DFT results

At the DFT-PBEsol level, Mg3SeTe2 (space group P-3m1) shows a volume per atom of 23.9 Å3/atom.

According to DFT-PBEsol, ordered Mo0.5W0.5N (space group P-6m2) (ordering with P-6m2 symmetry, 8% of pairs unlike) has a ΔE_f of -0.41 eV/atom.

According to PET-MAD-S 1.6 (machine-learned potential), Ca3PSb (space group Pmm2) (-0.75% biaxial strain in the (010) plane) (remark: without LO-TO splitting) has an ω_max(Γ) of 282 cm⁻¹.

At the rigid-ion Morse (force field) level, Zr2GeO6 (space group P-3m1) shows a lowest q = 0 optical phonon frequency ν_opt (minus sign if imaginary) of -161.3 cm⁻¹.

According to DFT-PBEsol, VMoN2 (space group P-6m2) (on the lattice of TiMoN2) has a lowest q = 0 optical phonon frequency ν_opt (minus sign if imaginary) of 216.5 cm⁻¹.

According to DFT-r2SCAN, Ga4Al2N5P (space group P3m1) has a DOS near E_F (about ±0.4 eV) of 0.039 states/eV per atom.

At the DFT-r2SCAN level, Ba3O2Se (space group P-3m1) shows a volume per atom of 25.6 Å3/atom.

At the r²SCAN+rVV10 level, 2H-WSe2 shows a bulk modulus B_0 of 52 GPa. Experimentally, it has a bulk modulus of 72 GPa.